Calculated properties

r²SCAN+rVV10 gives AlO(NO₃) (Cmcm) a magnetization M of 0.00 μB per atom.
DFT (r2SCAN) gives BaGeO₂(SO₄) (P2₁) a magnetization M of 0.00 μB per atom.
r²SCAN+rVV10 gives Zr₃Se₅ (P-1) a computed band-gap energy of 0.00 eV.
DD-RSH-CAM with spin-orbit coupling gives Tl2HgCd3Te5 (Pm) an offset of the lowest direct gap above the band gap calculated with DD-RSH-CAM of 0.00 eV.
DFT (r2SCAN) predicts that CuHgO₂ (P2₁/c) has a mass density of 9.42 g/cm3, an energy above the lowest-energy combination of other phases of 47 meV per atom and a cohesive energy per atom of 3.05 eV per atom.
DFT (r2SCAN) gives SrTh₂H₆ (Immm) a magnetization M of 0.00 μB per atom.
DFT (r2SCAN) gives BaY2SnSe6 (P21/m) a heat of formation of -1.69 eV per atom.
DFT (r2SCAN) gives ScIn3N4 (P63mc) an incompressibility of 142 GPa.
r²SCAN+U+rVV10 gives YCoTiI₇ (P-1) a heat of formation of -1.00 eV per atom.
DFT (r2SCAN) gives CoVWN₄ (P1) a heat of formation of -0.35 eV per atom.
hybrid DFT (HSE06) gives LiLu(NO₃)₄ (P1) a heat of formation of -0.93 eV per atom.
G0W0@HSE06 with spin-orbit coupling predicts that Sb₄Te₂S (R-3m) (start: HSE06) has a class margin from G₀W₀ quasiparticle energies of 0.86 eV and an E_inv (G0W0, negative for inverted bands) of -0.86 eV.